First-principles data

ordered Sn0.5Ge0.5Se2, Sb replacing Sn (Sb_Sn) in a sheet, with 25% antimony by DFT (PBEsol) → average DOS within approximately ±0.4 eV of the Fermi level 0.230 states/eV per atom
CuSbSn (space group #156), neutral vacancy on the Sb sublattice (V_Sb), 27-atom host supercell by r²SCAN+SOC → average DOS within approximately ±0.4 eV of the Fermi level 0.375 states/eV per atom
Mn5Te6 (space group #148) by DFT (LDA) → average DOS within approximately ±0.4 eV of the Fermi level 0.988 states/eV per atom, spin polarization near the Fermi level -33.31 %, maximum local spin moment 3.167 μ_B
NiAs-type AlP, Li replacing Al (Li_Al), 1-in-18 replacement by r²SCAN+D4 → average DOS within approximately ±0.4 eV of the Fermi level 0.274 states/eV per atom
S6Se4Sn4Ta (space group #156), In replacing Sn (In_Sn) (site 2 of 4), 1-in-12 replacement by DFT (r2SCAN) → average DOS within approximately ±0.4 eV of the Fermi level 0.394 states/eV per atom
BiIn (space group #129), Te replacing Bi (Te_Bi), 1-in-16 replacement by DFT (PBEsol) → average DOS within approximately ±0.4 eV of the Fermi level 0.348 states/eV per atom
Ti2NbRh3 (space group P4/mmm), neutral Nb vacancy, 24-atom cell by DFT (PBEsol) → average DOS within approximately ±0.4 eV of the Fermi level 0.918 states/eV per atom
MgAgSn (space group F-43m), neutral Mg-on-Ag antisite, 24-atom cell by hybrid DFT (HSE06) → average DOS within approximately ±0.4 eV of the Fermi level 0.292 states/eV per atom
Np3Sb4Y (space group #221) by HISS → average DOS within approximately ±0.4 eV of the Fermi level 0.105 states/eV per atom, spin polarization near the Fermi level 36.83 %, maximum local spin moment 3.792 μ_B
AlS (space group Fm-3m) by DFT (LDA) → average DOS within approximately ±0.4 eV of the Fermi level 0.383 states/eV per atom
Ta3Nb2Au (space group P4/mmm), neutral Nb-on-Au antisite, 24-atom cell by DFT (PBEsol) → average DOS within approximately ±0.4 eV of the Fermi level 0.912 states/eV per atom
ordered Ta1.5Nb0.5VC3 (space group #156), neutral vacancy on the C sublattice (v_C) (site 4 of 6), 48-atom host supercell by HSE12 → average DOS within approximately ±0.4 eV of the Fermi level 0.296 states/eV per atom